First-principles data

O3 adsorbed on Ru(0001) precovered with 2.9 PF3 per nm², 1.02 nm² cell | rev-vdW-DF2 (remark: an adsorbed state may be short-lived; only a state on top of the layer, and a chemisorbed one may have been missed; it may split as it lands) | O-O bond length within the adsorbate 1.28 Å